{"formula": "(010) Cs2PbSbH surface", "sg": "P21/m", "case": "7.0 Å thin film", "xc": "HSE06", "computed band gap [eV]": 1.4}
{"formula": "Pd4Ag5", "sg": "I4/mmm", "xc": "r2SCAN+D3(BJ)", "computed band gap [eV]": 0.0}